Computed values

With DFT-PBEsol, we obtain for Al2Ag3Co2 (space group C2/m) (-2.4% biaxial strain parallel to (001)) a density of states within about 0.2 eV of the Fermi level of 0.671 states/eV per atom, an energy relative to the unstrained cell of 6.061 meV/atom and a mean in-plane stress, positive in tension of -3.012 GPa. Calculations on Al4Nb2Nd (space group I4/mmm) with HISS yield a density of states within about 0.2 eV of the Fermi level of 0.538 states/eV per atom, a spin polarisation near the Fermi level of -36.67 % and a largest spin moment on one atom of 3.050 μB.